With r²SCAN, we obtain for a Zn atom (bonded to 4 O; 2.43 Å from the defect) at interstitial H (charge +1; as a hydroxyl; nearest metals Zn at 2.4 Å, In at 2.6 Å, In at 2.9 Å, In at 3.1 Å and Ga at 3.2 Å) in InGaZnO4 (amorphous, low density, 5.24 g/cm³) (remark: such values missed their lab check; a learned potential made the glass) a ⁶⁷Zn C_Q of -21.2 MHz and an asymmetry ηQ of the quadrupole coupling tensor of 0.40. Calculations on an O atom (in H3O3Si; bonded to O and Si) of the adsorbed product of the step O-SiH3* + O3 → O-SiH2(OOOH)* (earlier: SiH3(NiPr2) binds at O-H and loses NiPr2 as HNiPr2) on low-cristobalite SiO2 (101) facet terminated by single silanols at 4.9/nm² (surface concentration Γ = 0.61 nm⁻²) with PBEsol ΔSCF on r2SCAN+rVV10 geometries (remark: not checked against measurements; the product may have lower forms) yield an O 1s core-electron binding energy shift (ΔCEBE) relative to O bound to O in an isolated O3 molecule of -2.96 eV. Calculations on Cu4Lu3Si4 (space group Immm, #71) (r2SCAN-optimized geometry with lattice parameters a < b < c) with GGA-PBEsol yield a Fermi velocity averaged over the Fermi surface of 6.03 ×10⁵ m/s. With r2SCAN+rVV10, we obtain for the etch step *Hf + *OH + HCl(g) → *Hf-Cl + H2O(g) (HCl turning OH into H2O) on hydroxylated m-HfO2(-111) with 2.3 terminal OH and 2.3 μ-OH per nm² (1.31 nm^2 surface supercell) (remark: not checked against measurements) an adsorption energy before reaction (negative if bound) of -0.61 eV and a ΔE (separated reactants → separated products, best site) of -0.46 eV. With harmonic transition-state theory on r2SCAN+rVV10//rev-vdW-DF2, we obtain for the reaction N2H4* + O* → NH2NH* + OH* on Mo(321) (remark: the same calculation in rev-vdW-DF2 missed its lab check on barriers; the barrier may be too low, as DFT didn't follow the whole path) a log10(kf/s⁻¹) at 200 °C, per site at unit coverages of 8.1, a log10(kf/s⁻¹) at 300 °C, per site at unit coverages of 8.8, a log10(kf/s⁻¹) at 400 °C, per site at unit coverages of 9.3 and a log10 of the backward rate constant in site⁻¹ s⁻¹ at 300 °C and unit coverages of 5.3. With optB88-vdW//rev-vdW-DF2, we obtain for the reaction Rh(cod)(Cp)* → Rh(cyclo[CH2CH2CHCHCH2CHCHCH])(Cp)* + H* on Rh(111) precovered with 1.3 (Cp) per nm² (1.57 nm² cell, cod: 1,5-cyclooctadiene) (remark: the same calculation in rev-vdW-DF2 missed its lab check on clean surfaces' barriers; any barrier to entering the layer is left out) a transition-state level on the energy profile, with the gas-phase reactant as zero of -0.57 eV. Calculations on the reaction Ru(acac)2(CO)2* → Ru(acac)2(CO)* + CO* on Ru(0001) precovered with 5.0 H per nm² (1.59 nm² cell, acac: acetylacetonate) with r2SCAN+rVV10//rev-vdW-DF2 (remark: the same calculation in rev-vdW-DF2 missed its lab check on clean surfaces' barriers; the search may have missed a lower arrangement of the layer; any barrier to entering the layer is left out) yield a transition-state level on the energy profile, with the gas-phase reactant as zero of -3.27 eV. With harmonic transition-state theory on rev-vdW-DF2, we obtain for the splitting of surface-bound Al(N(CH3)2)Br into adsorbed Al(N(CH3)2) and one bromine adatom on an Al3Ta(110) slab terminated by aluminum (remark: this method missed its lab check on barriers) a log10(k1/s⁻¹), forward step, T = 200 °C of 5.7, a log10(k1/s⁻¹), forward step, T = 300 °C of 7.0, a log10(k1/s⁻¹), forward step, T = 400 °C of 7.8 and a log10 of the backward rate constant in site⁻¹ s⁻¹ at 300 °C and unit coverages of 13.0.